crystal, symmetry, method, lowest optical phonon frequency at Γ (imaginary shown as negative) [cm⁻¹]
RuPbS4, Cmmm, PET-OMat-S (machine-learned potential), -159.8